First-principles data

formula, symmetry, functional, V/N [Å^3/atom]
Sr4YbS5, I4/m, r2SCAN, 26